Calculated properties

* C49-TiSi2, (001) facet, t_film = 8.9 Å: DFT-PBEsol work function 4.6 eV; vs observed: TiSi2 (Fddd): work function 3.95 eV
* TiGeSi (space group C2/c), (001) facet, t_film = 4.3 Å: vdW-DF2 work function 3.8 eV
* molybdenum nitride MoN (space group P6_3/mmc), (10-10) facet, t_film = 4.9 Å: DFT-PBE work function 4.4 eV; vs observed: MoN (phase not stated): work function 5.33 eV (capacitor top electrode material)
* CoAg2Cu (space group P4mm), (110) surface, 3.8 Å film: DFT-PBE work function 4.5 eV
* bcc Cr, (111) facet, t_film = 5.7 Å: r2SCAN+rVV10 (remark: doubtful) work function 4.2 eV; vs observed: Cr (Im-3m): work function 4.4 eV (photoelectric)
* titanium nickel silicide TiNiSi2 (space group Pmn2_1), (100) facet, t_film = 3.8 Å: DFT (LDA) work function 4.7 eV
* palladium nickel silicide PdNiSi2 (space group Pmc2_1), (110) facet, t_film = 8.8 Å: DFT-PBE work function 4.7 eV
* ThCr2Si2-type BaRh2As2 (space group I4/mmm), (101) surface, 11.5 Å film: DFT (LDA) work function 4.3 eV
* Al, (111) film, ca. 9 Å thick: PBEsol+SOC work function 4.1 eV
* Li-Ag-Sn compound Li2AgSn (space group Fm-3m), (110) facet, t_film = 8.9 Å: DFT (LDA) work function 3.8 eV
* TaNbN2 (space group Pmm2), (010) surface, 13.2 Å film: BLYP work function 3.6 eV
* cadmium tin oxide CdSn3O4, point defect Al_Sn (site 1 of 2) in a sheet, dopant: Al, 16.7%: PBE+D3(BJ) (remark: doubtful) work function 4.2 eV